Calculated properties

amorphous In-Ga-Zn oxide (In:Ga:Zn = 5:1:3), O atom (bonded to 3 In and 1 Ga; 2.88 Å from the defect) at an O vacancy (charge +2; the missing O was bonded to 3 In and 1 Zn; nearest metals In at 2.3 Å, In at 2.7 Å, Zn at 2.7 Å, In at 2.8 Å and In at 3.4 Å) by r2SCAN meta-GGA (remark: such values missed their lab check; a learned potential made the glass; includes a lasting rearrangement of the glass) → C_Q(¹⁷O) -4.48 MHz, EFG asymmetry parameter η 0.51
clean rutile TiO2(110) surface, etch step CF3I(g) → CF3 (on 1 O and 1 Ti) + I (on 1 Ti) (CF3I breaking its C-I bond), 1.15 nm² slab cell by transition-state theory on HSE06-D3(BJ)//r2SCAN+rVV10 (remark: not checked against measurements; sensitive to the slab's thickness) → log10 of the reaction rate per free site (s⁻¹) from the gas at 1 Torr and 250 °C -13.3, log10 of the reaction rate per free site (s⁻¹) from the gas at 1 Torr and 600 °C -7.2, log10 of the unimolecular rate constant in s⁻¹ at 25 °C, adsorbed state to transition state -24.7, log10 of the unimolecular rate constant in s⁻¹ at 250 °C, adsorbed state to transition state -8.7, log10 of the unimolecular rate constant in s⁻¹ at 600 °C, adsorbed state to transition state -0.1